crystal & symmetry & system & method & remark & result \\
\hline
the gas-phase dissociative electron attachment e⁻ + MoSCl4 → MoSCl3 + Cl⁻ & - & - & r²SCAN-D4//ωB97X-D3(BJ) & not checked against measurements & thermochemical threshold at 0 K -1.16 eV \\
decomposition CH$_{3}$C(CH$_{2}$)NC(CH$_{3}$)NC(CH$_{3}$)CH$_{3}$* → CH$_{3}$C(CH$_{2}$)NC(CH$_{3}$)NC(CH$_{2}$)CH$_{3}$* + H* over Ni-terminated δ-Ni$_{2}$Si(100), indexed with b < a < c & - & - & optB88-vdW//rev-vdW-DF2 & not checked against measurements & ΔE$_{rxn}$ (species adsorbed separately) -0.19 eV \\
clean GaN(10-10) & - & reaction Si (adatom) + Ga (top layer) → Si (top layer) + Ga (adatom) (an adatom's exchange into the top layer), 1.32 nm² cell & r²SCAN+rVV10 & - & lower bound on the imaginary mode frequency at the first-order saddle point 95 cm⁻¹ \\
the reaction Si2H6* → 2 SiH3* on Rh(111) precovered with 6.0 Cl per nm² & - & 1.01 nm² cell & harmonic transition-state theory on rev-vdW-DF2 & this method missed its lab check on clean surfaces' barriers; a bond is so stretched that an adsorbate may be little more than its pieces; an adsorbed state may be short-lived; the path may rise further; only an estimate, as no saddle converged; further bonds break past the saddle & log₁₀(k_−1/s⁻¹), reverse step, per site with θ = 1 for each reacting adsorbate, T = 300 °C -15.5 \\
clean W(110) & - & reaction Ta(NMe2)5 → Ta(NMe2)4* + NMe2* (Ta(NMe2)5 = pentakis(dimethylamido)tantalum) at a full inhibitor layer of bis(dimethylamino)dimethylsilane (bound by SiMe2(NMe2)2 → SiC4H12N* + C2H6N*; 1.3 per nm²), less one molecule per cell,, 1.48 nm² cell & optB88-vdW//r²SCAN+rVV10 & not checked against measurements & transition-state energy referenced to the reactants at infinite separation -0.05 eV; transition-state energy difference between the inhibited and uninhibited surfaces (inhibited − uninhibited, each at its best site) 1.90 eV; ΔE$_{rxn}$ (separated reactants → adsorbed products) -1.72 eV \\
a free-standing (0001) film of 7 cation layers cut from wurtzite (P63mc) AlN & - & 2×2 cell, with 3 × (OH⁻ added on the positive face and H⁺ added on the negative face) per 33 Å² cell & r²SCAN+rVV10 & not checked against measurements & effective co-ordination number of cation layer 1, counting inwards from the face with positive bound polarisation charge 4.4; effective co-ordination number of cation layer 2, counting inwards from the face with positive bound polarisation charge 4.0; effective co-ordination number of cation layer 3, counting inwards from the face with positive bound polarisation charge 4.0; effective co-ordination number of cation layer 4, counting inwards from the face with positive bound polarisation charge 4.0; effective co-ordination number of cation layer 5, counting inwards from the face with positive bound polarisation charge 4.0; effective co-ordination number of cation layer 6, counting inwards from the face with positive bound polarisation charge 4.0 \\
slab model of the orthorhombic Pca21 Hf$_{0.5}$Zr$_{0.5}$O$_{2}$ (010) surface (free-standing, 6 cation layers) & - & polar axis c, Hf and Zr in alternate planes, with 2 × (O added as a peroxide) on each face per 27 Å² cell & r²SCAN+rVV10 & not checked against measurements; rough & E(triplet) − E(singlet) 3.3 eV \\
MoN & Pnma & interstitial Al & r2SCAN & not checked against measurements; the perfect host can distort, which makes this less sure & E$_{sol}$(Al) vs. bulk Al 6.25 eV \\
polar orthorhombic (Pca21) ZrO2 with Sn on 12.5% of the cation sites & - & stress-free, one quasi-random Zr28Sn4O64 cell, uniform polarization reversal through the tetragonal structure & r²SCAN+rVV10 & not checked against measurements & energy barrier to polarisation reversal, ΔE$_{b}$ 39.8 meV per formula unit; ΔE(reversed − initial), same dopant site occupancy 0.5 meV per formula unit; spontaneous polarisation along c, taken as half the switched charge 49.2 μC/cm2 \\
Langmuir–Hinshelwood reaction between Al(CH$_{3}$CH(CH$_{2}$)CH$_{3}$)2* and CoCl$_{2}$* yielding Al(CH$_{3}$CH(CH$_{2}$)CH$_{3}$)2Cl* and CoCl* on the Al/Co-terminated CoAl(110) slab & - & - & r²SCAN+rVV10//rev-vdW-DF2 & this method puts whole depositions too far uphill; the energy of spin polarization is rev-vdW-DF2's; the program warned about an electronic state; the slab's lower magnetic state isn't used & ΔE$_{rxn}$ (species adsorbed separately) 0.01 eV \\
cubic nickel monoaluminide (NiAl) & Pm-3m & freestanding 1.27-nm-diameter nanowire oriented along the [111] direction, 54 atoms per repeat, as Al27Ni27, 300 K, current along the wire & RPBE on rescaled r²SCAN geometries & not checked against measurements & ballistic-limit conductance (chemical potential shift Δμ = -0.2 eV) 12.6 G₀; ballistic-limit conductance (chemical potential shift Δμ = -0.1 eV) 11.8 G₀; ballistic-limit conductance (chemical potential shift Δμ = +0.1 eV) 15.7 G₀; ballistic-limit conductance (chemical potential shift Δμ = +0.2 eV) 15.5 G₀ \\
removal of one neutral hydrogen atom from AsH(NH$_{2}$)⁺ in vacuum to leave As(NH$_{2}$)⁺ & - & - & ωB97M-V//ωB97X-D3(BJ) & not checked against measurements & dissociation energy (T = 0 K) 2.98 eV \\
O vacancy near the interface between amorphous Al$_{2}$O$_{3}$ and bixbyite In$_{2}$O$_{3}$(001), Al$_{2}$O$_{3}$ on top & - & 1.2 Å into the amorphous Al2O3 from interface 1, total charge +2, reaction: H in the O vacancy + H on a nearby anion → the vacancy + H2 & r²SCAN + transition-state theory with a kT/h prefactor & one path at one site in one model; not checked against measurements & log10(k$_{rev}$/s⁻¹) with zero-point energy correction at 125 °C 8.5; log10(k$_{rev}$/s⁻¹) with zero-point energy correction at 400 °C 10.5 \\
gas-phase dissociative electron attachment e⁻ + Hdmpd → (CH3)2CCHC(CH2)2 + H⁻ & - & parent molecule: 2,4-dimethyl-1,3-pentadiene & CCSD(T)//ωB97X-D3(BJ) & not checked against measurements & thermochemical threshold at 0 K 3.06 eV \\
hexagonal gallium nitride & - & substitutional Rh impurity at the Ga site ($\mathrm{Rh_{Ga}}$), net spin 0 μB at charge +2 and 1 μB at charge +1 & HISS & this method missed its lab check & trap level E$_{t}$ − E$_{v}$ (+2/+1) 1.00 eV; trap depth E$_{c}$ − E$_{t}$ (+2/+1) 3.06 eV \\
the gas-phase dissociative ionization e⁻ + CuCl(PF3) → CuCl⁺ + PF3 + 2 e⁻ & - & - & B2GP-PLYP-D3(BJ)//ωB97X-D3(BJ) & not checked against measurements & thermochemical threshold at 0 K 11.85 eV \\
gas-phase dissociation CrO2H(OiPr) → CrO2H + OiPr & - & - & r²SCAN-D4//ωB97X-D3(BJ) & not checked against measurements; the double hybrid and the other functionals disagree & BDE at 0 K 3.94 eV \\
interstitial hydrogen near the interface between amorphous Al$_{2}$O$_{3}$ and the underlying amorphous InGa$_{3}$Zn$_{2}$O$_{8}$ & - & 4.0 Å into the amorphous InGa3Zn2O8 from interface 1, bonded to 1 O at charge +1, bonded to 1 Ga + 1 Zn at charge -1 & HSE06 & one site in one model; a metastable level; the glass itself may hold the carrier; includes a wider rearrangement of the stack; this method missed its lab check & vertical transition level relative to the a-InGa$_{3}$Zn$_{2}$O$_{8}$ valence band maximum, q = 0 → -1 2.11 eV; Franck-Condon shift in the final state of the 0 → -1 charge transition 1.30 eV; ΔQ (0/-1) 4.6 amu^½ Å \\
monoclinic IGZO (InGaZnO$_{4}$) & P2/m & defect pair of a substitutional Sn impurity at the Ga site and a substitutional Li impurity at the Zn site ($\mathrm{Sn_{Ga}}$–$\mathrm{Li_{Zn}}$), with its cations ordered, in its lowest form at each charge & HSE06 & the supercell may bias an open shell's anisotropy; not checked against measurements & ΔE$_{form}$ at ε$_{vol}$ = -1.5% (hydrostatic), q = +1, E$_{F}$ at VBM 134 meV; ΔE$_{form}$ at ε$_{vol}$ = +1.5% (hydrostatic), q = +1, E$_{F}$ at VBM -138 meV; ΔE$_{form}$ (-2% biaxial strain, (001) plane, q = +1, E$_{F}$ at VBM) 56 meV; ΔE$_{form}$ (+2% biaxial strain, (001) plane, q = +1, E$_{F}$ at VBM) -27 meV; formation energy relative to the unstrained crystal at -1% strain under [100] uniaxial stress, charge +1, Fermi energy at the valence band edge 11 meV; formation energy relative to the unstrained crystal at +1% strain under [100] uniaxial stress, charge +1, Fermi energy at the valence band edge -12 meV \\
gaseous V(OiPr)3 & - & name: triisopropoxovanadium & binary-encounter-Bethe (BEB) theory on Hartree-Fock orbitals with an ωB97M-V threshold & not checked against measurements; Hartree-Fock's electronic state may differ from DFT's & peak electron-impact total ionization cross section (TICS) 30.7 Å²; E(σ$_{max}$) for electron-impact ionization 83 eV \\
amorphous SiO2 with 4.1 OH per nm² & - & reaction [C2H3O2]* + Ru(cymene)(chd) → [C2H3O2]Ru(cymene)* + chd (Ru(cymene)(chd) = (1,3-cyclohexadiene)(p-cymene)ruthenium) at a full inhibitor layer of acetic acid (bound by AcOH + OH* → C2H3O2* + H2O; 3.4 per nm²), 1.45 nm² cell & r²SCAN+rVV10 & not checked against measurements; one patch of a glass that a learned potential made; the slab has a lower form & net reaction energy with reactants and products at infinite separation 2.82 eV \\
fragmentation Ta(CH$_{3}$)$_{3}$(NH$_{3}$)Cl$_{2}$(a) → Ta(CH$_{3}$)$_{3}$Cl$_{2}$(a) + NH$_{3}$(a) on (10-11)-oriented ε-TaN with nitrogen termination & - & - & rev-vdW-DF2 & the barrier may be far too high, as the path may not begin at the reactant's lowest pose & Ta-N separation at the saddle point for the dissociating bond 3.20 Å; magnitude of the TS imaginary frequency with the slab atoms held fixed 162 cm⁻¹; net Bader charge on the adsorbate in the activated complex -0.81 e; ZPE correction to the forward barrier -0.11 eV \\
gas-phase ion-pair formation e⁻ + SnEtCl3 → SnEtCl2⁺ + Cl⁻ + e⁻ & - & - & PBE0-D3(BJ)//ωB97X-D3(BJ) & not checked against measurements & thermochemical threshold at 0 K 7.82 eV \\
orthorhombic titanium disilicide (TiSi$_{2}$) & Cmcm & Si on the Ti site ($\mathrm{Si_{Ti}}$) & RPBE + dilute-defect thermodynamics & not checked against measurements & low-T effective defect formation energy, E$_{f}$^eff, for the on-stoichiometry crystal 2.32 eV \\